Computed values

The (1 0 0) face of ordered Hf0.5Zr0.5As2 in Pmn2_1 (3.6 Å thin film) was studied in DFT-LDA, where its DOS near E_F (about ±0.2 eV) equals 0.248 states/eV per atom.

The (001) surface of Mo4GaS8 in F-43m (9.7 Å film) was studied in DFT (PBEsol), where its DOS near E_F (about ±0.2 eV) equals 0.411 states/eV per atom, its spin polarisation in the vicinity of the Fermi level equals -3.95 % and its largest atomic spin magnetic moment equals 0.115 μ_B.